{"formula": "TiPdZn2", "sg": "F-43m", "case": "Ag substituting for Pd, 1 in 8", "xc": "MACE-MPA-0 (machine-learned potential)", "substitution energy E_sub [eV]": 1.26}
{"formula": "TiAl3-type Pd3In", "sg": "I4/mmm", "case": "Sb substituting for Pd (site 2 of 2), 1 in 24", "xc": "PBEsol", "remark": "doubtful", "substitution energy E_sub [eV]": 0.48}
{"formula": "PtPd4InGe", "sg": "P4/mmm, no. 123", "case": "point defect Ag(Pt), 1 out of 4", "xc": "optB88-vdW", "remark": "doubtful: it includes the strain energy of another functional's geometry", "substitution energy E_sub [eV]": 0.03}
{"formula": "MgIn2SnAs4", "sg": "I-42m", "case": "Ge substituting for In, 1 in 10", "xc": "MACE-MPA-0 (machine-learned potential)", "substitution energy E_sub [eV]": 0.78}
{"formula": "orthorhombic Ta3N5", "case": "vanadium-for-Ta substitution (site 2 of 2), 1 out of 18", "xc": "r²SCAN", "substitution energy E_sub [eV]": 1.65}
{"formula": "CsRbMgSn", "sg": "Amm2, no. 38", "case": "point defect P(Sn) (site 1 of 2), 1 out of 8", "xc": "PBEsol", "remark": "doubtful", "substitution energy E_sub [eV]": -0.39}
{"formula": "ZrMoSi4C6", "sg": "Pmm2", "case": "Nb substituting for Zr, 1 in 4", "xc": "PBEsol", "substitution energy E_sub [eV]": 0.52}
{"formula": "double perovskite Ba2CoReO6", "case": "point defect Fe(Co), 1 out of 4", "xc": "r²SCAN", "remark": "not the ground state; doubtful", "substitution energy E_sub [eV]": -0.64}